First-principles data

When a pair made of a germanium-for-aluminum substitution and a silicon-for-aluminum substitution in wurtzite AlN (charge +1, spin 1/2, about Cs symmetry, nucleus: N with 1 Si at 1.72 Å, 2 Al at 1.89 Å and 1 Ge at 2.24 Å, 2.24 Å from the atom with the most spin) is calculated with PBEsol on HSE06 geometries (remark: this charge is never the stable one), the ¹⁴N isotropic hyperfine coupling constant is 84.4 MHz, the ¹⁴N anisotropic hyperfine constant b (A∥ = a + 2b) is 9.03 MHz, the ¹⁴N nuclear quadrupole coupling constant is -0.84 MHz and the spin-up minus spin-down electron count in the atom's Voronoi cell is 0.207 electrons.